crystal, space group, method, formation energy [eV per atom]
triclinic Sr₅Ba₂Na₂Si₁₆, "P1, no. 1", r2SCAN, -0.32
orthorhombic SiB₂O₅, "Ama2, no. 40", r2SCAN+rVV10, -2.69
monoclinic InNiGe, "P2₁/m, no. 11", r2SCAN, -0.13
monoclinic GaNi₃As₃, "Pm, no. 6", r2SCAN+rVV10, -0.30
RbYO2, R-3m, r2SCAN, -2.96
infinite-layer NiLaO₂, -, r2SCAN, -2.45
orthorhombic InGe₃N₅, "Pna2₁, no. 33", r2SCAN, -0.12
Ga2IrO5, C2/c, r2SCAN, -1.57
tetragonal Ta₁₀NiCu₈F₆₀, "I4/m, no. 87", r2SCAN+U, -2.98
cubic HgMn₂Li, "Fm3̄m, no. 225", r2SCAN, -0.04
trigonal Bi₂SbTe₅, "P3̄m1, no. 164", r2SCAN+rVV10, -0.20
Cr3SnS3, Cm, r2SCAN, -0.63